formula, symmetry, system, theory, remark, result
amorphous oxide of Ga and Zn in the atomic ratio 2:1, -, "O atom (bonded to 1 Ga and 2 Zn at 1.80 to 1.97 Å), melt-quench model no. 7, without defects", r2SCAN with semicore states, such values missed their lab check; a learned potential made the glass, ¹⁷O quadrupolar coupling constant C_Q 4.26 MHz
amorphous oxide of Ga and Zn in the atomic ratio 1:5, -, "O atom (bonded to 1 Ga and 3 Zn; 3.38 Å from the defect) at an O vacancy (charge 0; the missing O was bonded to 1 Ga and 3 Zn; nearest metals Ga at 1.5 Å, Zn at 1.6 Å, Zn at 2.7 Å, Zn at 2.8 Å and Zn at 3.1 Å)", r2SCAN, "such values missed their lab check; a learned potential made the glass; the sign means little, as η is near 1", ¹⁷O quadrupolar coupling constant C_Q 4.16 MHz; asymmetry parameter η of the electric field gradient tensor 0.92
amorphous 3:2:1 indium-gallium-zinc oxide, -, "O atom (bonded to 4 In; 3.73 Å from the defect) at an O vacancy holding two H (charge 0; as two H on metals; the missing O was bonded to 1 In and 2 Ga; nearest metals Ga at 2.1 Å, In at 2.1 Å, Ga at 2.4 Å, Ga at 3.2 Å and In at 3.7 Å)", HSE06 on r2SCAN geometries, "such values missed their lab check; a learned potential made the glass; the sign means little, as η is near 1", ¹⁷O quadrupolar coupling constant C_Q 2.94 MHz
Al3 Ga1 P4, P-43m, "Pt_i defect, chemically ordered alloy", DD-RSH-CAM, a lower state may be missing; this method missed its lab check, lowest stable charge state 0.00 e
the aqueous reaction HF + SiH2(OH)(GeH3) → SiHF(OH)(GeH3) + H2, -, "undissociated molecules at 1 mol/L in pure water, no explicit solvent", DLPNO-CCSD(T)/CBS//B3LYP-D4 plus ωB97M-V/SMD solvation, checked against only a few measurements; the continuum hydrates HF too weakly, free-energy change ΔG from reactants to products at 25 °C -112.3 kJ/mol
monoclinic HfO2, P21/c, "Sr on Hf's site next to interstitial Cu, charge +2, spin 1/2, about C1 symmetry, nucleus: Hf with 7 O at 2.02 to 2.29 Å, 3.93 Å from the atom with the most spin", DD-PBE0 on HSE06 geometries, the isotropic part lacks core polarization, isotropic hyperfine coupling constant of ¹⁷⁷Hf 6.79 MHz; axial part (A∥ − A_iso)/2 of the ¹⁷⁷Hf hyperfine tensor 3.11 MHz
Aurivillius-phase SrBi2Ta2O9, Cmc21, Zn_Bi defect, HSE06, -, d_NN(Zn–O) at q = +2 1.91 angstrom; off-center displacement of Zn (charge state +2) 0.60 angstrom; d_NN(Zn–O) at q = -1 1.93 angstrom; off-center displacement of Zn (charge state -1) 0.93 angstrom
Br-doped cubic ZnS (F-43m) with 6.25% of the S sites substituted (1.6×10²¹ cm⁻³), -, "periodic dopants in charge state q = 0, undoped lattice parameters from r2SCAN, w/o SOC", LAK on r2SCAN geometries, not checked against measurements, "rms electron–impurity matrix element times supercell volume at momentum transfer 1.17 Å⁻¹, 1.21 eV from the band edge 14 eV Å³"
amorphous oxide of In and Ga in the atomic ratio 3:1, -, "O atom (bonded to 3 In; 3.42 Å from the defect) at an O vacancy holding one H (charge +1; as H on metal; the missing O was bonded to 3 In; nearest metals In at 2.2 Å, In at 2.5 Å, In at 2.6 Å, In at 2.8 Å and Ga at 3.0 Å)", r2SCAN, "not checked against measurements; a learned potential made the glass; without the cell's charged background, about 0.2 eV higher per unit of positive charge; with the core hole its sign may differ", initial-state chemical shift of the O 1s binding energy from its mean in the defect-free film -0.19 eV; initial-state oxygen 1s core-electron binding energy minus that of the same atom without the defect 0.13 eV
amorphous oxide of In and Ga in the atomic ratio 1:5, -, "O atom (bonded to 1 In and 2 Ga at 1.86 to 2.13 Å), melt-quench model no. 8, without defects", LAK on r2SCAN geometries, such values missed their lab check; a learned potential made the glass, ¹⁷O quadrupolar coupling constant C_Q 3.55 MHz
gas-phase dissociative electron attachment e⁻ + BMe3(PMe3) → BMe2(PMe3) + CH3⁻, -, -, PBE0-D3(BJ)//ωB97X-D3(BJ), not checked against measurements, minimum energy thermochemically required for the reaction at 0 K 3.55 eV
the reaction Ni(Me-amd)2* → Ni(CH3NC(CH3)NCH2)(Me-amd)* + H* on Ni/Si-terminated NiSi(111) precovered with 2.6 N(CH3)2 per nm², -, "1.54 nm² cell, Me-amd: N,N'-dimethylacetamidinate", rev-vdW-DF2, "this method missed its lab check on clean surfaces' barriers; the surface itself rearranges; a bond is so stretched that an adsorbate may be little more than its pieces; the layer rearranges into a higher form than its reference, and a lower one may exist; only an estimate, as no saddle converged", E_a from the adsorbed reactant 1.33 eV
Ga1 N1, -, "Cd_Ga–Cd_Ga complex, spin magnetic moments of 1 and 0 μB in charge states -1 and -2, respectively", DD-r2SCAN + one-dimensional multiphonon theory with HSE06 coupling, "the pair isn't bound at some charges; from an extrapolated curve; other routes probably dominate; such values missed their lab check badly, and real capture can be far faster", "direct multiphonon hole capture cross-section at 300 K, charge state -2 1.7e-20 cm²"
amorphous 1:1:4 indium-gallium-zinc oxide, -, "O atom (bonded to 1 In and 2 Zn; 3.81 Å from the defect) at interstitial H (charge -1; as H on metal; nearest metals Zn at 1.7 Å, In at 2.0 Å, Zn at 2.8 Å, In at 3.3 Å and Zn at 3.4 Å)", LAK on r2SCAN geometries, such values missed their lab check; a learned potential made the glass; usually not the lowest form at this charge, ¹⁷O quadrupolar coupling constant C_Q 4.83 MHz
amorphous 4:2:3 indium-gallium-zinc oxide, -, "O atom (bonded to 3 In and 1 Zn; 3.73 Å from the defect) at an O vacancy with one H 3.5 Å away (charge -1; as H on metal; the missing O was bonded to 3 In and 1 Zn; the metals nearest to the vacant site are In at 1.9 Å, In at 2.2 Å, In at 2.2 Å, In at 2.4 Å and Zn at 2.9 Å)", r2SCAN, "such values missed their lab check; a learned potential made the glass; it may ionize in a larger cell; metals trap two of the electrons, and in HSE06 such forms are almost never as stable as charge +1", ¹⁷O quadrupolar coupling constant C_Q -1.71 MHz; asymmetry parameter η of the electric field gradient tensor 0.52
Mg1 O1, -, "v_O–B_Mg complex, charge 0, spin 1/2, about Cs symmetry, nucleus: Mg with 5 O at 2.05 to 2.13 Å and 1 B at 2.48 Å, 2.48 Å from the atom with the most spin, mean of 2 alike", PBEsol on HSE06 geometries, -, e²qQ/h for ²⁵Mg -0.82 MHz; net unpaired spin inside the atomic Voronoi polyhedron 0.047 electrons
zinc-blende GaSb, F-43m, "vacancy of Ga, net spin 1 μB at charge -2 and 0 μB at charge -3", r2SCAN, depends on the cell's size; such values missed their lab check, "ΔE_rel at q = -2, initial geometry q = -3 0.03 eV; HR factor, q = -2, starting at the q = -3 geometry 3.4; effective mode energy in charge state -2, one-dimensional -2/-3 configuration coordinate 9 meV; ΔE_rel at q = -3, initial geometry q = -2 0.05 eV; HR factor, q = -3, starting at the q = -2 geometry 4.1; effective mode energy in charge state -3, one-dimensional -2/-3 configuration coordinate 10 meV"
SiMe3(NHSiMe3) adsorbed on bare wurtzite ZnO(10-10), -, "coverage 0.54 per nm², reacted: split into Si2C5H16N (on O and Zn) and CH3 (on Zn), 1 Si-C bond opened", rev-vdW-DF2//r2SCAN+rVV10, not checked against measurements; other products may be lower, "reactive chemisorption energy, gas-phase reference (negative = exothermic) -2.30 eV"
reaction ZrBr4* + AlH2* → AlH2Br* + ZrBr3* on Al-terminated D023-ZrAl3(110), -, -, optB88-vdW//rev-vdW-DF2, the same calculation in rev-vdW-DF2 missed its lab check, E_a relative to separately adsorbed reactants 0.41 eV
4H-SiC, P63mc, "Cd_Si defect, 4H stacking, hexagonal Si position, Q = +1, 3 unpaired electrons per defect, N_def = 1·10²⁰ cm⁻³, RTA solution at 300 K without free-carrier scattering", PBEsol (partly with r2SCAN force constants) + T-matrix and Boltzmann transport, "the same calculation in r2SCAN missed its lab check on dopants that give free carriers; the defect's scattering is probably a little low; leaves out scattering by the defect's spin or reorientation; from a small supercell, whose images affect the defect strongly; sensitive to a small gap between the defect's levels", phonon frequency at 50% thermal conductivity accumulation 2.7 THz; phonon mean free path at 50% cumulative thermal conductivity 240 nm
amorphous 2:3:1 indium-gallium-zinc oxide, -, "O atom (bonded to 2 Ga and 1 Zn at 1.84 to 1.94 Å), melt-quench model no. 3, without defects", r2SCAN with semicore states, such values missed their lab check; a learned potential made the glass, ¹⁷O quadrupolar coupling constant C_Q 4.41 MHz
amorphous Si3N4 with 4.3 NH2/nm² and 4.3 NH/nm², -, "band of the Si-N stretch of NH2 bonded to Si (the lower in wavenumber of 2 such; one mode per cell) at the reacting site after the step N-H* + HfCl4 → N-HfCl3* + HCl, lateral cell size 1.2 nm²", r2SCAN+rVV10, "one small patch, and a learned potential made the glass; the product may have lower forms", average bond length for the stretching mode 1.729 angstrom; Cartesian force constant of the bonded pair projected onto the bond axis 19.8 eV/Å²; assigned motion's contribution to the vibrational band 73 %
reaction of adsorbed WF6 with adsorbed AlH3 to form adsorbed WF5 and AlH3F on W(110), -, -, rev-vdW-DF2, "this method missed its lab check; an adsorbed state has a lower form, perhaps behind a barrier; the path may rise further; only an estimate, as no saddle converged", E_a relative to separately adsorbed reactants 0.22 eV
(100)-oriented orthorhombic Hf0.5Zr0.5O2 on amorphous SiO2, -, Zr atom (bonded to 6 O at 2.07 to 2.28 Å; 2.2 Å from the defect's centre; 4.0 Å into the orthorhombic Hf0.5Zr0.5O2 from the interface) at an O vacancy (charge +1; spin moment 1 μB; 4.5 Å into the orthorhombic Hf0.5Zr0.5O2 from the interface) in a stack, PBEsol ΔSCF on HSE06 geometries, "atoms' shifts narrowly missed their lab check; one small model of the interface; the alloy is an ordered stand-in; includes a move of the unpaired electrons, which photoemission may not show", "Zr 3d ΔBE, final-state part (with defect minus without, same atom) -0.54 eV"